DFT results

* TiMoS3Se [P3m1], -1% uniaxial strain along [11-20]: LDA cell volume per atom 17.9 Å3/atom
* Cd2Hg3S3Te3Zn [Cm, monoclinic], under biaxial strain of -1% in the (001) plane: PBEsol energy relative to the unstrained structure 1.507 meV/atom, avg. in-plane stress (+ = tension) -0.870 GPa